Computed values

bare Ru(0001) slab, reaction HfCl4 → HfCl3* + Cl* at a full inhibitor layer of 1-hexyne (bound by BuCCH → C6H9* + ½ H2; 6.3 per nm²), less one molecule per cell,, 1.57 nm² surface unit cell, gas-phase pressure of 10 Pa; transition-state theory on optB88-vdW//r²SCAN+rVV10 (remark: not checked against measurements; from a constrained structure, not a true saddle; the product can fall back, so it assumes a further step that takes 1 s; the top may be a constrained point on the way into the layer; with estimated vibrations); lg(r_net / s⁻¹) per site, competing pathways excluded, T = 150 °C: -24.8; lg(r_net / s⁻¹) per site, competing pathways excluded, T = 250 °C: -22.6; lg(r_net / s⁻¹) per site, competing pathways excluded, T = 350 °C: -21.1